surface-bound PF$_{3}$ on PtSi (011) in the b < a < c axis setting, Si-terminated | rev-vdW-DF2 | shortest P-Pt distance (adsorbate P, surface Pt) 2.29 Å | d(F–P) in the adsorbate 1.57 Å
PH$_{2}$ adsorbed on the Pt(111) surface | rev-vdW-DF2 | shortest P-Pt distance (adsorbate P, surface Pt) 2.24 Å | d(P–H) in the adsorbate 1.42 Å